PBE+D3(BJ) predicts that NbWS4 (P-6m2) (+4.5% biaxial strain in the (0001) plane) has a lattice parameter a of 3.372 Å, a c of 11.88 Å, a volumetric mass density of 5.747 g cm⁻³, a mean nearest-neighbor separation of 2.471 Å, a minimum first-shell distance around W of 2.458 Å and a longest W bond length in the first coordination shell of 2.458 Å.

optB88-vdW predicts that CdI2-type HfSe₂ (+1.5% shear strain between [11-20] and [0001]) (remark: without LO-TO splitting) has a highest phonon wavenumber at q = 0 (without LO–TO splitting) of 219 1/cm.